{"compound": "O on S's site in free-standing monolayer GeS (puckered)", "method": "DFT-HSE06", "remark": "such sites, shapes and spins missed their lab check", "total magnetic moment (spin only) in charge state +2 [μB]": 0.0, "d(O–Ge) to the nearest neighbour at q = +2 [angstrom]": 1.75, "Bader net charge on oxygen in charge state +2 [e]": -1.27, "total magnetic moment (spin only) in charge state 0 [μB]": 0.0, "d(O–Ge) to the nearest neighbour at q = 0 [angstrom]": 1.95, "Bader net charge on oxygen in charge state 0 [e]": -1.31}
{"compound": "melt-quenched amorphous InGaZnO4 (quench rate 270 K/ps)", "system": "O atom (neighbours Ga at 1.92 Å (which has 4 O), In at 2.19 Å (3 O), In at 2.34 Å (5 O), In at 2.40 Å (6 O); 2.75 Å from the defect) at an O vacancy holding one H (charge 0; as H on metal; the missing O was bonded to 2 In and 2 Zn; nearest metals Zn at 1.9 Å, In at 2.0 Å, In at 2.5 Å, Zn at 2.8 Å and In at 3.5 Å)", "method": "DFT-r2SCAN", "remark": "not checked against measurements; a learned potential made the glass; this form is never the stable one in HSE06", "¹⁷O Fermi contact term [MHz]": -30.1, "smallest-magnitude principal value of the ¹⁷O hyperfine tensor [MHz]": -19.6, "oxygen-17 principal hyperfine parameter A of intermediate magnitude [MHz]": -19.9, "¹⁷O hyperfine principal value (largest in magnitude) [MHz]": -50.8}
{"compound": "clean Ru(0001)", "system": "reaction Ru(tmm)(CO)3 → Ru(tmm)(CO)2* + CO* (Ru(tmm)(CO)3 = tricarbonyl(trimethylenemethane)ruthenium) at a full inhibitor layer of acetic acid (bound by AcOH → C2H3O2* + ½ H2; 7.6 per nm²), less one molecule per cell,, 1.57 nm² surface unit cell", "method": "r2SCAN+rVV10", "remark": "not checked against measurements; from a constrained structure, not a true saddle; the inhibitors move aside, over an unknown barrier", "transition-state energy referenced to the reactants at infinite separation [eV]": 2.19, "activation barrier from the adsorbed state [eV]": 2.66, "ΔE_TS, inhibited minus uninhibited surface, each at its best site [eV]": 6.13}
{"compound": "wurtzite zinc oxide", "system": "K on the Zn site, N↑ − N↓ equivalent to 1 μB at q = 0 and 0 μB at q = -1", "method": "DFT-HSE06", "mass-weighted structural difference ΔQ = (Σ m_i ΔR_i²)^½ between charge states 0 and -1 [amu^½ Å]": 2.95, "peak atomic displacement for the 0/-1 charge-state pair [angstrom]": 0.17}
{"compound": "amorphous mixed oxide of indium, gallium and zinc in the atomic proportions 2:1:1", "system": "O atom (bonded to 2 In, 1 Ga and 1 Zn; 4.00 Å from the defect) at an O vacancy (charge +2; the missing O was bonded to 2 In and 1 Ga; nearest metals In at 2.2 Å, Ga at 2.7 Å, Zn at 2.7 Å, In at 2.7 Å and Zn at 3.0 Å)", "method": "DFT-r2SCAN", "remark": "such values missed their lab check; a learned potential made the glass", "electric quadrupole coupling constant C_Q of the O-17 nucleus [MHz]": 2.98, "quadrupole asymmetry parameter η": 0.47}
{"compound": "bismuth-doped Si3Ge (P-4m2) containing 2.5×10²⁰ cm⁻³ of substitutional Bi_Si (0.694% of that sublattice)", "system": "ordered alloy, periodic array of neutral dopants, site beside 2 Si and 2 Ge, at the undoped r2SCAN lattice, site symmetry mm2, no spin-orbit coupling", "method": "DFT-r2SCAN", "remark": "not checked against measurements; another form is close in energy, and other methods may prefer it", "no. of mobile electrons per dopant atom": 1}
{"compound": "O dangling bond (backed by one Si) with added H near the interface of SiO2 on Si0.75Ge0.25(001) strained to Si", "system": "5.4 Å into the a-SiO2 from interface 1", "method": "DFT-r2SCAN", "remark": "one site in one model; this method missed its lab check", "d(O-H), q = 0 [angstrom]": 0.963, "harmonic O-H stretching-mode wavenumber (q = 0) [cm-1]": 3754, "anharmonic oxygen-hydrogen stretching wavenumber, charge 0 [cm-1]": 3550, "harmonic ω(O-D) at charge state 0 [cm-1]": 2733, "anharmonic stretch wavenumber of the O-D bond, charge 0 [cm-1]": 2625}
{"compound": "t-phase HfO2 (space group P42/nmc) with 3.12 cation% La and 3.12 cation% Nb", "system": "fully relaxed Hf30LaNbO64 supercell, one special quasi-random structure", "method": "r2SCAN+rVV10", "remark": "this method missed its lab check; the tetragonal cell is distorted, and is tetragonal only on average", "average clamped static dielectric constant": 31.1, "lowest principal static dielectric constant at constant strain": 18.4, "intermediate principal component of the static permittivity tensor (clamped)": 37.0, "largest eigenvalue of the static dielectric tensor at fixed strain": 37.9}
{"compound": "gas-phase reaction Mo(cyclo[CH2CHCHCHCHCHCH])(CO)2 + SiF(OH)(OSiH3)2 → MoH(cyclo[CH2CHCHCHCHCHCH])(OSiF(OSiH3)2)(CO)2", "system": "second reactant: a molecular model of a silanol beside a fluoride; surface modeled: silica", "method": "ωB97M-V//ωB97X-D3(BJ)", "remark": "not checked against measurements", "enthalpy of activation at 298 K (singlet pathway, from separated reactants) [kJ/mol]": -12.7}
{"compound": "amorphous SiBCN network in which 8% of the atoms are hydrogen (simulation cell Si28B24N54C8H10)", "system": "one He atom, site: bottleneck of one cell, ring atoms: 3 Si, 4 B, 1 C, 6 N, center to nearest atom of undisturbed glass: 1.46 Å, closest contact: He–H 1.74 Å", "method": "r2SCAN on r2SCAN+rVV10 geometries", "remark": "not checked against measurements; the glass is a bond-switching model", "E_TS − E_gas for permeation (TS: highest point of the easiest path through the glass, gas: free-gas reference state) [eV]": 0.50, "migration energy E_m (deepest site to the peak of the lowest-barrier path across the glass) [eV]": 0.50}
{"compound": "CF2 on Si0.5Ge0.5(100)-(2×1):H, one H on every dimer atom", "system": "coverage 0.82 per nm², reacted: its C on 1 Ge and 1 Si, inserted into a surface bond, and in the surface 1 Ge-Si bond opened", "method": "HSE06-D3//r2SCAN+rVV10", "remark": "not checked against measurements; one random arrangement of the alloy; other products may be lower", "adsorption energy of the reacted state relative to the gas-phase molecule (negative if exothermic) [eV]": -2.25}
{"compound": "tetragonal (P42/nmc) Hf0.5Zr0.5O2:Fe with Fe at a cation-site fraction of 18.8% and compensating V_O at an O-site fraction of 4.69%", "system": "fully relaxed Hf13Zr13Fe6O61 supercell, one special quasi-random structure", "method": "r2SCAN+rVV10", "remark": "the tetragonal cell is distorted, and is tetragonal only on average", "CN_eff(Fe)": 4.7, "d_mean(Fe), bond length [angstrom]": 1.965, "CN_eff(Hf)": 6.7, "d_mean(Hf), bond length [angstrom]": 2.134, "CN_eff(Zr)": 6.5, "d_mean(Zr), bond length [angstrom]": 2.138}